Simulation summary

formula	symmetry	case	theory	remark	result	observed
CoPtNi2Al4	P4mm	(110) surface, 10.2 Å film	PBEsol	-	magnetic moment per atom 0.03 μB/atom	-
Zr3NbBi	C2/m	(100) surface, 10.9 Å film	r²SCAN	-	DOS near E_F (about ±0.2 eV) 0.984 states/eV per atom	-
Sr6GeN2 (110)	#12	9.5 Å film	HSE12s	doubtful: it includes the strain energy of another functional's geometry	surface energy 0.40 J m⁻²	-
BiIn3Cu4	#25	-	HSE06	-	DOS near E_F (about ±0.4 eV) 0.326 states/eV per atom	-
HgCu2GeSe2Te2 (110)	#42	8.9 Å film	r²SCAN	-	surface energy 0.45 J m⁻²	-
GaCuRhTa (110)	#216	10.8 Å film	r²SCAN	-	average nearest-neighbour interatomic distance 2.553 Å; vertical distance between the film's topmost and bottommost nuclei 9.456 Å; closest atom–atom distance 2.471 Å	-
Hf3CrAl2C2	P3m1	neutral N interstitial, 32-atom cell, from the pure elements	PBEsol	-	energy of formation -1.94 eV	-
cubic zinc telluride	-	-	GAM	-	computed width of the largest electronic gap close to E_F 0.945 eV; computed energy separation between the highest filled and lowest empty states 0.945 eV	band gap = 2.2 eV (sphalerite)
NbZr5C5	#12	Hf_Zr center (site 1 of 3), 1 in 15	HSE06	-	ΔE_sub -0.01 eV	-
α-gallium oxide	-	As_O center, 1 in 24	PBEsol	doubtful	computed width of the largest electronic gap close to E_F 0.671 eV	undoped Ga2O3 (α, corundum, R-3c): band gap = 5.1 eV
RhScLiSb	#216	Rh_Li (q = 0) center, 64-atom cell	N12-SX	doubtful	computed width of the largest electronic gap close to E_F 0.814 eV; computed energy separation between the highest filled and lowest empty states 0.814 eV	-
PtSrPoO6 (11-20)	#149	8.1 Å film	rMS-RPBEl	doubtful: it includes the strain energy of another functional's geometry	surface energy 1.11 J m⁻²	-
La3Pd	-	(100) film, about 7 Å thick, with Y for the outermost La	vdW-DF-cx	-	workfunction 2.34 eV	-
SrAl2Se4	Cccm	Hg substituting for Al, 1 in 16	r²SCAN	-	ΔE_sub 3.63 eV	-
SnCd2GeP4 (100)	#82	14.5 Å film	HSE06	-	ionization energy 5.25 eV	-
Ca2CuO3	Immm	(100) surface, 6.5 Å film	HSEsol	-	workfunction 2.78 eV	-